Computed values

Crystal; System; Theory; Remark; Result
a-Ga-Zn-O (cation ratio Ga:Zn = 1:2); "H atom (neighbours Ga at 1.61 Å (which has 3 O), Zn at 1.91 Å (3 O); nearest O at 2.62 and 2.70 Å) at an O vacancy holding one H (charge +1; as H on metal; the missing O was bonded to 2 Ga and 1 Zn; nearest metals Ga at 2.1 Å, Zn at 2.3 Å, Ga at 2.4 Å, Ga at 3.0 Å and Zn at 3.2 Å)"; r2SCAN; "such values missed their lab check, which had only other elements; a learned potential made the glass; includes a lasting rearrangement of the glass"; "²H QCC (C_Q) 0.056 MHz; quadrupole asymmetry parameter η 0.51"
added chlorine atom in amorphous W64B20N16; averaged over cells, excluding ZPE; r2SCAN; "not checked against measurements; an unconverged hop may be higher; leaves out a cell with no converged saddle; for H in metallic glasses such barriers are mostly above the measured ones; a learned potential made the glass"; permeation activation energy (per atom, referenced to gas-phase Cl2) 5.22 eV